Relaxed structures from a DFT study of a Ga vacancy near the interface of HfO2 on GaAs(110)

They can include metastable forms and reference structures, such as a clean host or a free molecule. Learned potentials proposed many of the starting structures, and made any amorphous part.

A periodic cell (As48Ga47H4Hf39O78, charge +1), relaxed in HSE06:
216
Lattice="11.3358 0 0 0 12.0234 0 -0.0142 0.5917 27.5038" pbc="T T T"
Ga 8.188 2.264 0.073
As 1.107 0.307 0.316
As 6.912 4.373 0.279
As 1.186 4.381 0.475
Ga 8.678 10.326 0.469
Ga 8.511 6.176 0.623
H 2.249 11.369 0.552
As 7.283 8.296 0.683
Ga 2.374 2.321 0.794
Ga 2.703 6.258 0.862
As 2.011 8.631 1.004
Ga 5.688 12.041 1.993
As 9.752 2.189 2.188
As 4.261 2.062 2.306
As 3.94 9.862 2.264
Ga 5.71 4.097 2.398
Ga 11.268 0.251 2.478
Ga 11.194 4.13 2.536
As 10.008 6.261 2.52
Ga 5.645 8.118 2.545
As 9.978 10.209 2.521
As 4.345 6.064 2.58
Ga 0.154 8.272 2.615
As 6.944 12.088 4.229
Ga 8.424 2.076 4.272
As 1.407 0.14 4.438
Ga 2.866 2.1 4.424
As 1.424 4.101 4.417
As 7.093 4.124 4.411
Ga 2.796 10.113 4.448
Ga 2.836 6.122 4.53
Ga 8.485 6.171 4.471
As 7.067 8.171 4.511
Ga 8.474 10.177 4.461
As 1.413 8.116 4.653
As 9.861 2.103 6.311
Ga 5.654 12.142 6.338
As 4.264 2.135 6.427
Ga 5.677 4.144 6.439
Ga 11.306 4.104 6.401
As 4.223 10.163 6.433
Ga 11.322 0.142 6.466
As 4.259 6.139 6.512
As 9.886 6.117 6.469
Ga 5.645 8.165 6.503
As 9.894 10.165 6.471
Ga 11.27 8.136 6.581
As 7.076 12.147 8.34
Ga 2.823 2.132 8.447
Ga 8.481 2.137 8.353
As 1.42 4.143 8.375
As 7.059 4.133 8.457
Ga 8.469 6.14 8.473
Ga 2.827 6.153 8.512
As 1.408 8.148 8.525
As 7.071 8.167 8.486
Ga 2.798 10.175 8.455
Ga 8.511 10.158 8.502
As 1.383 12.173 8.488
As 9.949 2.175 10.326
Ga 5.642 12.162 10.33
Ga 5.597 4.148 10.45
Ga 0.038 4.168 10.376
As 4.21 2.127 10.469
As 9.909 6.145 10.452
As 4.233 6.181 10.527
Ga 0.028 8.118 10.549
Ga 5.619 8.211 10.467
As 9.974 10.137 10.503
As 4.17 10.192 10.471
Ga -0.001 12.186 10.552
Ga 8.47 2.261 12.247
As 7.26 12.165 12.184
As 1.503 4.152 12.337
As 7.005 4.177 12.441
Ga 8.363 6.196 12.36
As 7.005 8.214 12.461
Ga 8.552 10.106 12.498
Ga 2.719 10.198 12.509
Ga 2.888 2.113 12.582
As 1.439 8.102 12.576
As 1.343 12.219 12.645
Ga 2.949 6.127 12.656
Ga 5.67 12.086 13.925
As 9.991 2.336 14.197
Ga 11.311 4.491 14.161
As 9.662 6.243 14.4
Ga 11.168 8.197 14.423
As 4.147 10.227 14.419
Ga 5.683 4.154 14.541
Ga 5.63 8.241 14.516
As 4.34 2.048 14.554
Ga 11.112 12.238 14.639
As 9.781 10.198 14.679
As 4.278 6.176 14.753
H 8.942 2.397 15.285
O 1.126 5.038 15.456
O 6.474 11.684 15.596
H 6.592 8.455 15.732
O 7.02 4.138 15.968
O 0.41 8.028 16.308
O 0.096 0.759 16.519
Hf 4.381 11.956 16.621
Hf 8.336 5.628 16.735
Hf 1.592 6.271 16.81
O 8.677 7.923 17.213
O 9.074 3.835 17.312
Hf 10.257 9.091 17.326
O 6.55 6.319 17.445
Hf 7.246 11.626 17.374
O 3.104 1.225 17.483
O 5.883 1.214 17.456
O 2.755 10.79 17.49
Hf 10.413 2.356 17.649
Hf 6.941 2.884 17.628
O 3.259 7.518 17.634
O 8.558 1.327 17.706
O 2.92 4.941 17.697
O 5.391 10.541 17.791
O 8.995 10.68 17.823
O 5.114 3.797 17.887
Hf 4.655 5.97 18.015
O 0.294 5.592 18.083
Hf 1.317 12.235 18.068
O 1.1 2.494 18.217
Hf 3.218 3.054 18.393
Hf 3.715 9.327 18.484
O 8.75 5.982 18.733
O 0.098 10.456 18.661
Hf 7.448 7.604 18.919
O 10.836 0.977 19.141
O 10.648 7.985 19.064
O 5.299 7.787 19.225
O 7.266 11.834 19.478
Hf 10.571 5.978 19.646
Hf 9.33 11.754 19.589
O 7.179 3.241 19.669
O 10.451 3.509 19.696
O 2.173 9.097 19.875
O 7.685 9.308 19.891
O 1.943 0.721 20.005
O 4.933 5.259 19.99
O 4.334 2.176 20.071
O 2.254 3.798 20.056
O 4.199 10.432 20.226
Hf 0.187 9.209 20.363
Hf 0.739 2.449 20.458
Hf 6.281 10.528 20.631
O 7.276 6.84 20.811
Hf 8.798 3.445 20.931
O 8.974 1.305 20.983
Hf 5.547 3.484 20.953
O 0.677 6.392 21.086
O 10.147 10.644 21.062
Hf 3.511 0.583 21.249
O 9.429 5.332 21.235
Hf 5.29 6.845 21.239
O 3.311 7.076 21.414
Hf 2.304 5.19 21.572
O 5.45 12.165 21.606
O 10.069 8.08 21.686
O 5.312 8.862 21.841
Hf 3.14 9.172 21.763
O 0.214 1.326 22.13
O 7.243 4.378 22.116
O 1 3.689 22.177
O 1.146 8.954 22.244
O 4.123 4.288 22.254
O 7.58 10.931 22.298
Hf 8.2 6.309 22.575
O 3.085 11.066 22.595
O 2.973 1.821 22.69
O 5.983 2.366 22.714
Hf 9.184 9.628 22.689
Hf 9.709 0.955 22.867
O 9.35 3.04 22.858
Hf 0.226 7.267 23.044
O 5.905 6.537 23.168
O 7.738 8.322 23.286
O 1.807 5.942 23.401
Hf 6.317 12.33 23.385
O 10.026 6.083 23.63
Hf 1.025 2.42 23.817
O 10.066 11.17 23.783
O 3.575 8.656 23.86
Hf 5.776 8.682 23.892
Hf 4.27 3.087 23.968
Hf 7.619 3.229 23.992
O 7.962 1.187 24.052
O 10.205 8.628 24.175
O 5.557 10.651 24.193
O 7.851 5.356 24.479
Hf 3.489 11.551 24.549
O 4.737 1.066 24.578
O 10.741 1.478 24.639
O 1.702 12.46 24.73
O 4.035 5.104 24.802
O 0.254 4.244 24.937
O 2.515 3.217 24.973
O 5.952 3.592 25.027
Hf 5.86 5.737 25.174
O 0.873 7.313 25.224
Hf 2.077 5.326 25.294
Hf 9.862 5.103 25.377
O 0.942 9.86 25.436
Hf 11.281 11.68 25.388
O 5.741 7.664 25.559
Hf 2.635 8.66 25.655
O 8.843 3.404 25.796
Hf 10.714 8.576 25.99
O 3.549 10.341 26.057
O 3.09 6.848 26.47
O 9.74 6.799 26.567
O 10.008 10.426 26.603
H 6.375 8.842 26.987
As 7.035 0.65 27.401

A periodic cell (As48Ga47H4Hf39O78, net moment 1 μB), relaxed in HSE06:
216
Lattice="11.3358 0 0 0 12.0234 0 -0.0142 0.5917 27.5038" pbc="T T T"
Ga 8.2 2.277 0.09
As 6.89 4.371 0.278
As 1.167 0.144 0.355
As 1.157 4.173 0.43
Ga 8.707 10.351 0.452
Ga 8.491 6.165 0.605
As 7.313 8.316 0.646
As 1.403 8.269 0.703
H 2.215 11.136 0.715
Ga 2.406 2.168 0.812
Ga 2.518 6.153 0.785
Ga 5.814 0.112 2.111
As 9.759 2.199 2.209
As 4.305 2.121 2.328
Ga 5.639 4.22 2.382
As 4.274 10.197 2.413
Ga 11.257 0.247 2.474
Ga 11.209 4.135 2.526
As 4.257 6.202 2.477
Ga 5.668 8.213 2.494
As 9.937 10.227 2.545
As 9.902 6.191 2.566
Ga 11.302 8.2 2.593
As 7.017 0.157 4.318
Ga 8.454 2.155 4.304
As 1.401 0.206 4.437
Ga 2.88 2.159 4.413
As 1.438 4.161 4.41
As 7.03 4.152 4.409
Ga 2.815 10.212 4.404
Ga 2.838 6.197 4.484
Ga 8.435 6.159 4.508
As 1.42 8.194 4.537
As 7.063 8.192 4.503
Ga 8.459 10.213 4.483
As 9.885 2.176 6.331
Ga 5.654 0.163 6.361
As 4.248 2.167 6.442
Ga -0.003 4.165 6.401
Ga 5.652 4.176 6.443
As 4.217 10.204 6.432
Ga 11.32 0.19 6.463
As 4.248 6.183 6.487
As 9.905 6.171 6.463
Ga 5.639 8.204 6.484
Ga 11.316 8.188 6.514
As 9.909 10.2 6.472
Ga 8.486 2.181 8.356
As 1.432 4.184 8.381
As 7.062 4.177 8.447
As 7.086 12.182 8.354
Ga 2.819 2.162 8.456
Ga 2.838 6.192 8.499
Ga 8.485 6.183 8.463
As 1.413 8.182 8.501
As 7.073 8.203 8.472
Ga 2.802 10.209 8.453
Ga 8.521 10.188 8.496
As 1.379 12.204 8.492
As 9.953 2.203 10.33
Ga 5.653 12.188 10.34
Ga 0.043 4.197 10.372
Ga 5.607 4.177 10.443
As 4.219 2.153 10.47
As 4.241 6.21 10.518
As 9.912 6.172 10.451
Ga 0.033 8.143 10.531
Ga 5.628 8.237 10.458
As 4.177 10.218 10.47
As 9.976 10.161 10.504
Ga 0 12.21 10.553
As 7.266 12.183 12.198
Ga 8.479 2.28 12.252
As 1.512 4.17 12.329
As 7.01 4.194 12.439
Ga 8.369 6.215 12.36
As 7.01 8.232 12.456
Ga 8.559 10.121 12.502
Ga 2.721 10.214 12.504
Ga 2.898 2.13 12.583
Ga 2.958 6.145 12.649
As 1.441 8.117 12.566
As 1.347 12.236 12.646
Ga 5.675 12.1 13.939
As 10.004 2.344 14.196
Ga 11.32 4.499 14.154
As 9.667 6.246 14.4
Ga 11.174 8.2 14.424
As 4.151 10.235 14.411
Ga 5.687 4.16 14.539
Ga 5.633 8.248 14.512
As 4.339 2.06 14.561
Ga 11.113 12.239 14.644
As 4.284 6.184 14.747
As 9.785 10.199 14.679
H 8.957 2.419 15.285
O 1.146 5.055 15.436
O 6.474 11.682 15.606
H 6.598 8.464 15.724
O 7.023 4.128 15.96
O 0.407 8.026 16.309
O 0.091 0.738 16.518
Hf 4.38 11.935 16.631
Hf 8.336 5.619 16.735
Hf 1.585 6.263 16.821
O 8.672 7.904 17.209
O 9.074 3.823 17.308
Hf 10.251 9.074 17.339
O 6.543 6.305 17.43
Hf 7.247 11.621 17.389
O 3.09 1.203 17.475
O 5.869 1.2 17.47
O 2.751 10.768 17.495
Hf 6.936 2.87 17.623
O 3.25 7.499 17.636
O 8.537 1.322 17.678
Hf 10.4 2.336 17.662
O 2.91 4.925 17.698
O 5.384 10.525 17.785
O 8.999 10.673 17.82
O 5.104 3.783 17.867
Hf 4.652 5.95 18.015
O 0.267 5.565 18.061
Hf 1.307 12.208 18.072
O 1.09 2.465 18.217
Hf 3.214 3.031 18.388
Hf 3.714 9.306 18.496
O 8.736 5.963 18.73
O 0.088 10.424 18.674
Hf 7.436 7.582 18.92
O 10.82 0.938 19.138
O 10.632 7.956 19.064
O 5.295 7.763 19.22
O 7.272 11.808 19.489
Hf 10.563 5.949 19.644
Hf 9.336 11.701 19.62
O 7.178 3.218 19.66
O 10.44 3.47 19.688
O 2.173 9.081 19.874
O 7.687 9.294 19.862
O 1.941 0.691 20.002
O 2.253 3.768 20.046
O 4.951 5.236 19.975
O 4.336 2.15 20.053
O 4.213 10.398 20.232
Hf 0.185 9.161 20.379
Hf 0.738 2.42 20.462
Hf 6.294 10.494 20.657
O 7.274 6.83 20.814
Hf 8.792 3.412 20.936
O 8.973 1.269 20.99
Hf 5.543 3.456 20.952
O 0.676 6.38 21.053
O 10.152 10.593 21.084
Hf 3.512 0.561 21.249
O 9.42 5.299 21.223
Hf 5.287 6.808 21.25
O 3.313 7.054 21.399
Hf 2.284 5.176 21.555
O 5.452 12.139 21.608
O 10.061 8.043 21.702
O 5.32 8.829 21.846
Hf 3.142 9.147 21.773
O 0.204 1.3 22.126
O 7.238 4.354 22.112
O 0.98 3.669 22.155
O 4.124 4.274 22.229
O 1.153 8.916 22.234
O 7.577 10.886 22.317
O 2.964 1.825 22.65
Hf 8.199 6.284 22.579
O 3.083 11.047 22.592
O 5.978 2.341 22.709
Hf 9.209 9.572 22.752
Hf 9.702 0.931 22.884
O 9.338 3.015 22.861
Hf 0.217 7.259 23.087
O 5.903 6.51 23.17
O 7.741 8.284 23.314
O 1.809 5.908 23.376
Hf 6.306 12.298 23.395
O 10.015 6.044 23.616
Hf 1.018 2.401 23.814
O 10.055 11.157 23.79
Hf 4.263 3.059 23.95
O 3.573 8.65 23.866
Hf 5.768 8.651 23.905
Hf 7.613 3.208 24.003
O 7.948 1.164 24.061
O 10.259 8.604 24.205
O 5.557 10.62 24.215
O 7.842 5.33 24.481
O 4.706 1.022 24.555
O 10.748 1.45 24.638
Hf 3.471 11.485 24.569
O 1.728 12.474 24.723
O 4.038 5.071 24.762
O 0.248 4.213 24.901
O 2.516 3.193 24.957
O 5.941 3.553 25.029
Hf 5.85 5.706 25.18
O 0.868 7.244 25.182
Hf 2.081 5.303 25.272
O 0.976 9.861 25.28
Hf 9.872 5.085 25.373
Hf 11.309 11.626 25.364
O 5.733 7.63 25.566
Hf 2.61 8.626 25.685
O 8.844 3.397 25.804
Hf 10.789 8.538 26.113
O 3.541 10.293 26.099
O 3.098 6.781 26.436
O 9.736 6.773 26.574
O 10.04 10.424 26.6
H 6.388 8.876 26.963
As 7.054 0.691 27.458

A periodic cell (As48Ga47H4Hf39O78, charge -1), relaxed in HSE06:
216
Lattice="11.3358 0 0 0 12.0234 0 -0.0142 0.5917 27.5038" pbc="T T T"
As 7.057 0.099 0.003
Ga 8.192 2.265 0.122
As 1.145 0.13 0.349
As 6.887 4.369 0.291
As 1.169 4.148 0.432
Ga 8.699 10.356 0.466
Ga 8.471 6.179 0.623
As 1.32 8.205 0.656
As 7.305 8.331 0.67
H 2.192 11.117 0.725
Ga 2.409 2.136 0.831
Ga 2.514 6.138 0.792
As 4.12 10.216 2.132
As 9.767 2.214 2.227
Ga 5.771 12.028 2.183
As 4.317 2.104 2.338
Ga 5.605 4.233 2.388
Ga 11.264 0.258 2.486
Ga 11.213 4.154 2.528
As 4.268 6.25 2.469
Ga 5.606 8.354 2.506
As 9.903 6.209 2.573
Ga 11.31 8.222 2.612
As 9.941 10.242 2.555
As 7.04 0.185 4.33
Ga 8.46 2.173 4.319
Ga 2.954 10.24 4.284
As 1.436 0.195 4.43
Ga 2.878 2.171 4.402
As 1.448 4.182 4.411
As 7.03 4.168 4.405
Ga 2.84 6.224 4.466
Ga 8.424 6.184 4.503
As 1.466 8.248 4.526
As 7.056 8.214 4.485
Ga 8.459 10.23 4.493
As 9.909 2.193 6.335
Ga 0.01 0.2 6.442
Ga 5.672 0.171 6.359
As 4.258 2.178 6.436
Ga 0.006 4.189 6.397
Ga 5.654 4.191 6.437
As 4.223 10.222 6.412
As 4.259 6.205 6.478
As 9.916 6.196 6.452
Ga 0.009 8.209 6.489
Ga 5.653 8.232 6.475
As 9.927 10.213 6.472
Ga 2.832 2.174 8.445
Ga 8.503 2.193 8.351
As 1.447 4.201 8.379
As 7.077 4.191 8.441
Ga 2.825 10.223 8.431
As 7.101 12.197 8.359
As 1.394 0.191 8.487
Ga 2.855 6.208 8.488
Ga 8.5 6.2 8.453
As 1.428 8.197 8.495
As 7.085 8.217 8.47
Ga 8.536 10.201 8.49
As 9.967 2.213 10.332
Ga 5.669 12.197 10.338
Ga 0.057 4.207 10.367
Ga 5.623 4.187 10.435
As 9.924 6.182 10.449
As 4.231 2.163 10.467
As 4.254 6.22 10.517
Ga 0.049 8.153 10.521
Ga 5.643 8.248 10.453
As 4.188 10.228 10.464
As 9.989 10.17 10.505
Ga 0.016 12.219 10.544
As 7.277 12.19 12.205
Ga 8.492 2.286 12.252
As 1.524 4.177 12.328
As 7.022 4.2 12.438
Ga 8.382 6.22 12.358
As 7.021 8.238 12.457
Ga 8.572 10.128 12.499
Ga 2.735 10.219 12.494
Ga 2.911 2.135 12.577
Ga 2.972 6.152 12.647
As 1.452 8.121 12.565
As 1.359 12.241 12.644
Ga 5.682 12.102 13.941
As 10.017 2.346 14.199
Ga -0.004 4.502 14.153
As 9.674 6.246 14.404
Ga 11.184 8.2 14.423
As 4.157 10.237 14.41
Ga 5.696 4.16 14.535
Ga 5.644 8.25 14.512
As 4.345 2.062 14.563
Ga 11.126 12.239 14.64
As 9.798 10.199 14.681
As 4.295 6.185 14.751
H 8.973 2.418 15.292
O 1.157 5.058 15.436
O 6.478 11.68 15.61
H 6.602 8.469 15.73
O 7.027 4.124 15.961
O 0.409 8.023 16.314
O 0.09 0.733 16.52
Hf 4.377 11.93 16.631
Hf 8.336 5.615 16.738
Hf 1.579 6.259 16.83
O 8.669 7.901 17.213
O 9.072 3.818 17.313
Hf 10.249 9.071 17.34
O 6.541 6.298 17.429
Hf 7.243 11.614 17.395
O 3.086 1.197 17.474
O 5.865 1.195 17.474
O 2.75 10.761 17.496
Hf 6.932 2.866 17.625
O 3.243 7.494 17.639
O 8.533 1.317 17.683
Hf 10.397 2.33 17.667
O 2.903 4.921 17.708
O 5.38 10.519 17.782
O 8.995 10.668 17.825
O 5.099 3.778 17.86
Hf 4.649 5.945 18.014
O 0.252 5.553 18.057
Hf 1.303 12.199 18.074
O 1.086 2.459 18.219
Hf 3.211 3.024 18.392
Hf 3.711 9.3 18.501
O 8.729 5.958 18.732
O 0.089 10.415 18.67
Hf 7.428 7.575 18.924
O 10.816 0.928 19.139
O 10.635 7.947 19.06
O 5.29 7.756 19.216
O 7.264 11.799 19.493
Hf 10.556 5.942 19.648
Hf 9.327 11.697 19.628
O 7.172 3.212 19.661
O 10.435 3.46 19.692
O 2.17 9.076 19.876
O 7.683 9.287 19.865
O 1.938 0.683 20.001
O 4.335 2.143 20.05
O 2.25 3.755 20.05
O 4.953 5.227 19.972
O 4.213 10.389 20.234
Hf 0.181 9.151 20.381
Hf 0.733 2.41 20.467
Hf 6.291 10.484 20.668
O 7.265 6.822 20.815
Hf 8.785 3.405 20.942
O 8.966 1.261 20.99
Hf 5.54 3.447 20.959
O 0.672 6.367 21.047
O 10.15 10.586 21.083
O 9.411 5.292 21.221
Hf 3.508 0.553 21.251
Hf 5.28 6.793 21.259
O 3.307 7.043 21.393
Hf 2.276 5.167 21.56
O 5.446 12.131 21.612
O 10.055 8.033 21.692
O 5.313 8.816 21.847
Hf 3.137 9.136 21.783
O 0.196 1.29 22.125
O 7.231 4.346 22.114
O 0.969 3.66 22.154
O 4.122 4.272 22.229
O 1.148 8.9 22.231
O 7.574 10.884 22.316
O 2.958 1.82 22.642
Hf 8.186 6.277 22.586
O 3.07 11.04 22.586
O 5.97 2.333 22.709
Hf 9.202 9.559 22.751
Hf 9.694 0.919 22.889
O 9.33 3.006 22.862
Hf 0.205 7.247 23.094
O 5.893 6.499 23.175
O 7.727 8.277 23.309
O 1.804 5.896 23.375
Hf 6.297 12.292 23.402
O 10.002 6.028 23.613
Hf 1.005 2.395 23.82
O 10.04 11.147 23.791
O 3.562 8.639 23.869
Hf 5.746 8.636 23.916
Hf 4.256 3.055 23.952
Hf 7.613 3.2 24.02
O 7.941 1.156 24.062
O 10.253 8.592 24.19
O 5.548 10.61 24.209
O 7.83 5.324 24.485
O 4.694 1.015 24.552
O 10.734 1.441 24.635
Hf 3.456 11.478 24.567
O 1.715 12.469 24.717
O 4.034 5.059 24.772
O 0.239 4.202 24.898
O 2.507 3.186 24.951
O 5.935 3.539 25.031
Hf 5.845 5.692 25.204
O 0.841 7.222 25.172
Hf 2.071 5.299 25.281
O 0.953 9.853 25.268
Hf 9.864 5.077 25.38
Hf 11.296 11.615 25.376
O 5.743 7.616 25.574
Hf 2.573 8.628 25.71
O 8.834 3.392 25.804
Hf 10.751 8.521 26.122
O 3.531 10.286 26.087
O 3.086 6.777 26.427
O 9.705 6.763 26.569
O 10.025 10.416 26.595
H 6.408 8.915 26.968

A periodic cell (As48Ga47H4Hf39O78, charge -2, net moment 1 μB), relaxed in HSE06:
216
Lattice="11.3358 0 0 0 12.0234 0 -0.0142 0.5917 27.5038" pbc="T T T"
As 7.034 0.108 0.058
Ga 8.184 2.265 0.083
As 6.903 4.372 0.3
As 1.407 4.034 0.423
Ga 8.69 10.35 0.462
As 1.264 12.014 0.481
Ga 8.503 6.168 0.63
As 1.32 8.185 0.634
Ga 2.757 1.984 0.672
Ga 2.59 6.162 0.719
As 7.322 8.321 0.661
As 4.14 10.314 2.146
As 9.83 2.22 2.177
Ga 5.82 0.083 2.268
Ga 0.01 4.13 2.428
Ga 5.649 4.252 2.407
As 4.307 6.28 2.446
Ga 11.299 0.252 2.529
As 4.379 2.132 2.478
As 9.981 6.179 2.547
Ga 5.611 8.386 2.463
Ga -0.001 8.238 2.59
As 9.95 10.251 2.554
Ga 8.53 2.195 4.292
Ga 2.949 10.267 4.29
As 7.112 0.199 4.372
As 1.48 4.197 4.4
As 7.086 4.187 4.41
Ga 2.871 6.241 4.438
As 1.466 0.226 4.468
Ga 2.92 2.201 4.454
Ga 8.48 6.196 4.469
As 7.079 8.23 4.452
As 1.488 8.261 4.515
Ga 8.499 10.227 4.506
As 9.942 2.215 6.334
Ga 5.707 0.19 6.374
Ga 0.038 4.212 6.382
Ga 5.697 4.203 6.437
As 9.944 6.22 6.443
As 4.261 10.234 6.396
Ga 0.032 0.216 6.465
As 4.293 2.193 6.477
As 4.29 6.214 6.457
Ga 0.05 8.222 6.492
Ga 5.689 8.237 6.454
As 9.963 10.22 6.484
Ga 8.531 2.208 8.349
As 7.133 0.184 8.368
As 1.473 4.216 8.371
As 7.107 4.207 8.445
Ga 8.531 6.216 8.448
Ga 2.86 10.234 8.421
As 1.426 0.202 8.498
Ga 2.86 2.19 8.467
Ga 2.891 6.217 8.475
As 1.464 8.206 8.496
As 7.11 8.228 8.458
Ga 8.565 10.209 8.496
As 9.997 2.222 10.326
Ga 5.694 12.208 10.343
Ga 0.084 4.22 10.361
Ga 5.65 4.198 10.44
As 9.951 6.194 10.445
Ga 5.667 8.256 10.443
As 4.256 2.175 10.48
As 4.278 6.229 10.507
Ga 0.081 8.162 10.526
As 4.213 10.238 10.457
As 10.016 10.176 10.507
Ga 0.043 12.225 10.554
Ga 8.521 2.295 12.248
As 7.306 12.2 12.197
As 1.542 4.186 12.324
As 7.046 4.205 12.438
Ga 8.405 6.227 12.356
As 7.045 8.245 12.443
Ga 8.596 10.135 12.504
Ga 2.759 10.228 12.495
Ga 2.925 2.141 12.582
Ga 2.993 6.159 12.641
As 1.471 8.13 12.573
As 1.374 12.246 12.656
Ga 5.719 12.117 13.941
As 10.039 2.357 14.196
Ga 0.014 4.517 14.153
As 9.681 6.249 14.408
Ga 11.196 8.2 14.439
As 4.197 10.245 14.395
Ga 5.707 4.162 14.536
Ga 5.662 8.244 14.498
As 4.364 2.062 14.552
As 4.31 6.186 14.732
As 9.81 10.201 14.68
Ga 11.131 12.245 14.665
H 8.991 2.443 15.283
O 1.189 5.091 15.413
O 6.545 11.714 15.58
H 6.637 8.455 15.701
O 7.017 4.115 15.959
O 0.403 8.024 16.319
O 0.082 0.729 16.527
Hf 4.352 11.938 16.627
Hf 8.32 5.621 16.749
Hf 1.573 6.251 16.857
O 8.656 7.902 17.22
O 9.048 3.815 17.31
O 3.058 1.212 17.447
O 6.521 6.288 17.423
Hf 10.245 9.072 17.36
Hf 7.215 11.601 17.395
O 5.839 1.185 17.466
O 2.75 10.776 17.498
Hf 6.913 2.856 17.632
O 3.235 7.469 17.627
O 8.511 1.312 17.706
Hf 10.38 2.334 17.689
O 2.882 4.902 17.732
O 5.375 10.504 17.695
O 8.966 10.657 17.845
O 5.077 3.763 17.855
O 0.207 5.541 18.037
Hf 4.634 5.92 18.038
Hf 1.295 12.201 18.097
O 1.056 2.475 18.213
Hf 3.201 2.994 18.433
Hf 3.716 9.29 18.498
O 0.096 10.411 18.649
O 8.705 5.962 18.731
Hf 7.396 7.577 18.936
O 10.798 0.915 19.145
O 10.641 7.949 19.059
O 5.271 7.727 19.207
O 7.209 11.805 19.505
Hf 10.532 5.94 19.645
Hf 9.29 11.702 19.639
O 7.143 3.209 19.661
O 10.399 3.453 19.672
O 2.175 9.075 19.855
O 7.655 9.276 19.899
O 1.946 0.762 19.988
O 4.925 5.214 19.982
O 4.337 2.123 20.071
O 2.23 3.745 20.073
O 4.297 10.317 20.175
Hf 0.197 9.155 20.388
Hf 0.698 2.414 20.475
Hf 6.3 10.507 20.735
O 7.228 6.781 20.796
Hf 8.756 3.392 20.936
O 8.937 1.268 20.97
Hf 5.502 3.432 20.982
O 0.643 6.349 21.027
O 10.156 10.592 21.068
O 9.381 5.278 21.21
Hf 5.24 6.802 21.272
Hf 3.4 0.557 21.41
O 3.279 7.023 21.372
Hf 2.257 5.184 21.547
O 10.055 8.043 21.666
Hf 3.139 9.213 21.787
O 5.325 8.819 21.879
O 5.28 11.938 21.887
O 0.13 1.31 22.131
O 0.882 3.697 22.139
O 7.201 4.297 22.111
O 4.092 4.299 22.245
O 1.146 8.821 22.219
O 2.672 11.028 22.291
O 7.638 10.95 22.297
Hf 8.144 6.253 22.57
O 2.852 1.906 22.717
O 5.854 2.311 22.733
Hf 9.182 9.559 22.727
Hf 9.616 0.891 22.883
O 9.28 2.981 22.87
Hf 0.175 7.239 23.073
O 5.892 6.456 23.173
O 7.737 8.231 23.239
O 1.77 5.894 23.364
O 9.951 6.034 23.599
Hf 6.18 12.17 23.64
Hf 0.926 2.467 23.803
O 10.041 11.136 23.789
O 3.639 8.686 23.859
Hf 4.197 3.093 23.959
Hf 7.532 3.158 23.983
Hf 5.789 8.63 23.951
O 7.859 1.135 24.065
O 10.221 8.593 24.186
O 7.799 5.285 24.467
O 6.095 10.454 24.536
O 10.682 1.436 24.626
O 4.611 1.02 24.704
O 4.001 5.088 24.799
O 2.437 3.239 24.943
O 0.183 4.246 24.908
O 1.691 12.553 24.872
O 5.892 3.537 25.047
O 0.837 7.27 25.146
Hf 5.838 5.678 25.193
Hf 9.788 5.069 25.349
Hf 2.049 5.381 25.285
O 0.91 9.883 25.278
Hf 11.238 11.626 25.375
O 5.801 7.582 25.601
Hf 2.607 8.816 25.592
O 8.788 3.361 25.794
Hf 3.263 12.345 25.994
Hf 10.753 8.514 26.096
O 3.558 10.462 26.127
O 3.071 6.944 26.354
O 9.709 6.742 26.561
O 10.002 10.43 26.6
H 6.459 8.884 26.935
H 3.81 2.097 26.963
